Calculated properties

At the r2SCAN+U level, double perovskite Ba2CdWO6 (space group Fm-3m, no. 225) shows a ρ of 7.57 g/cm³ and a formation energy with respect to competing phases of -31 meV atom⁻¹.